We ran ωB97M-V//PBE0-D3(BJ) on the gas-phase reaction Rh(Me-amd)(C2H4)2 → Rh(Me-amd)(C2H4) + C2H4 (Me-amd: N,N'-dimethylacetamidinato) (remark: not checked against measurements) and found that its Gibbs energy of reaction at 700 K and 1 bar is 27 kJ/mol.